Crystal & Case & Method & Remark & Electron affinity [eV] \\
\hline
S1 Se5 W3 & sheet & revPBE & doubtful & 3.44 \\
S1 Se1 W1 & sheet, +1.5% uniaxial strain along the shortest lattice vector & DFT-PBE & doubtful & 3.46 \\
Se6 Sn2 Ti1 & sheet, +1.5% uniaxial strain along the shortest lattice vector & LAK & - & 5.58 \\
gallium(III) arsenide (GaAs) & sheet & DFT (LDA) & - & 5.14 \\
BiSb3Se3Te3 & sheet, +1% uniaxial strain in its plane, at right angles to a shortest lattice vector & PBE+D3(BJ) & doubtful & 4.80 \\
Cd1 Cl4 Mg1 & sheet, using the MgZnCl$_{4}$ cell parameters & DFT-PBEsol & - & 3.36 \\
I2 Nb1 Se1 & sheet, strained +1.2% along both in-plane axes & DFT-PBE & - & 4.47 \\
Ga2SeS & sheet & PBE+D3 & doubtful & 3.61 \\
Bi1 Sb1 Te3 & sheet, uniaxial strain ε$_{yy}$ = -1.5%, y in-plane and ⊥ shortest lattice vector & PBE+D4 & - & 4.18 \\
MoSe2 & sheet & SCAN & - & 3.97 \\
ZrSSe & sheet & DFT-HSE06 & doubtful & 4.87 \\
Br4 Fe1 Mn1 & sheet, uniaxial strain ε$_{yy}$ = +2%, y in-plane and ⊥ shortest lattice vector & DFT-r2SCAN & - & 4.69 \\
tin(IV) sulfide (SnS$_{2}$) & sheet, +1.6% uniaxial strain along the shortest lattice vector, other dimensions fixed & HSE06@PBE & - & 5.12 \\
Mo1 Se1 Te1 & sheet, +3% uniaxial strain along the shortest lattice vector & LAK & doubtful & 3.51 \\
Bi1 Ge2 S5 Sb1 & sheet & DFT-PBE & doubtful & 4.99 \\
Bi1 Ge1 Sb1 Te4 & sheet, strained +0.5% along both in-plane axes & revPBE & doubtful & 4.96 \\
WSTe & sheet & DFT-r2SCAN & doubtful & 4.48 \\
Br6 Ge1 Zn1 & sheet & DFT-PBEsol & - & 5.34 \\
InI3 & sheet & DFT-PBEsol & - & 4.48 \\
WMoS4 & sheet & DFT-PBE & - & 4.14 \\
GeScSbTe4 & sheet & DFT-PBE & doubtful & 3.35 \\
Al4 S1 Se1 Te2 & sheet & DFT-PBEsol & doubtful & 3.84 \\
Sc2Se3 & sheet & DFT-PBE & - & 4.51 \\
GeS & sheet & HSE06@PBE & - & 2.94 \\